Simulation summary

Formula  Functional  Remark  W_sep [J m⁻²]
TeO₃(0001) with a Cu₃Sn(100) overlayer, fit 2  r2SCAN+rVV10  this method failed a lab check: work of separation  2.80